First-principles data

formula	method	remark	formation energy E_f with respect to bulk wurtzite (P63mc) [meV per cation]
bulk rock salt (Fm-3m) GaN	LDA on r²SCAN+rVV10 geometries	not checked against measurements	872.5